First-principles data

Crystal  Case  Theory  Remark  Intrinsic-atomic-orbital (IAO) charge of Ga (ground state) [e]
coherently strained Al$_{0.25}$Ga$_{0.75}$N on GaN(0001)  Ga atom (bonded to 4 N at 1.89 to 2.33 Å and 1 H at 1.94 Å; bonded to the added H; 1.7 Å into the Al0.25Ga0.75N from the interface at the N face (000-1) of GaN) at interstitial H (charge +1; 0.2 Å into the GaN from the interface at the N face (000-1) of GaN) in a stack  HSE06 hybrid DFT  one small model of the interface; the alloy is an ordered stand-in  0.85